Compound; Case; Functional; Remark; Result
gas-phase dissociative electron attachment e⁻ + GaCl2(NMe2) → GaCl(NMe2) + Cl⁻; -; r2SCAN-D4//ωB97X-D3(BJ); not checked against measurements; thermodynamic energy threshold E_thr at 0 K 0.73 eV
TiN(111) surface with a full O monolayer at bulk-continuation N sites, one in three O present as O-H; reaction O-H* + HfCp2Me2 → O-Hf(C5H5)Me2* + CpH (HfCp2Me2 = bis(cyclopentadienyl)dimethylhafnium), A = 0.93 nm² per cell; RPBE//r2SCAN+rVV10; "r2SCAN+rVV10 missed its lab check on barriers; a lower path may exist; a structure isn't fully relaxed; crowded by its periodic images; the path was followed in a higher electronic state; the saddle may be that of another motion"; "barrier height measured from the adsorbed state 1.95 eV; transition-state energy relative to the separated reactants 2.22 eV"